First-principles data

Formula  System  Method  Remark  Result
non-crystalline Ga-Zn oxide of metal composition Ga:Zn = 1:1  Zn atom (bonded to 4 O; 3.55 Å from the defect) at an O vacancy holding one H (charge +1; as H on metal; the missing O was bonded to 2 Ga and 2 Zn; nearest metals Ga at 1.8 Å, Zn at 2.0 Å, Ga at 2.5 Å, Zn at 2.7 Å and Zn at 2.9 Å)  r²SCAN  not checked against measurements; a learned potential made the glass; without the cell's charged background, about 0.2 eV higher per unit of positive charge; with the core hole its sign may differ  initial-state Zn 1s core-level binding energy shift relative to the Zn average in the defect-free film 0.10 eV; initial-state Zn 1s core-level binding energy shift relative to the same atom in the defect-free structure 0.04 eV
SiBr4 adsorbed on bare Ge(100), with buckled dimers (p(2×2))  coverage 0.78 per nm², reacted: split into SiBr3 (on Ge) and Br (on Ge), 1 Br-Si bond opened  RPBE-D3//r2SCAN+rVV10  the same calculation in r2SCAN+rVV10 missed its lab check; other products may be lower  reactive adsorption energy from the gas (negative if exothermic) -1.93 eV
GaN (wurtzite), Zn content 16.7% and Hf content 16.7% of cation sites  stress-free, one quasi-random Ga32Zn8Hf8N48 cell  r2SCAN+rVV10  -  (Z*11 + Z*22)/2 of Ga, mean, with axis 3 along c 2.71 e; mean BEC of Ga along c 2.83 e; (Z*11 + Z*22)/2 of Zn, mean, with axis 3 along c 1.92 e; mean BEC of Zn along c 2.04 e; (Z*11 + Z*22)/2 of Hf, mean, with axis 3 along c 3.58 e; mean BEC of Hf along c 4.07 e
otherwise passivated Si(110):H surface  reaction BH2* + H* → BH* + H2(g) (elimination from an adsorbed fragment; the group's H leaves with the other site's H, and its B atom bonds to that site) at two bonded surface atoms (Si-BH2 and Si-H), 1.25 nm² cell  HSE06-D3(BJ)//r2SCAN+rVV10 with a CCSD(T) cluster correction  not checked against measurements  reaction energy ΔE with the products at infinite separation 2.07 eV; reaction energy (to the adsorbed products, before desorption) 2.02 eV; E_des of the gas-phase product 0.05 eV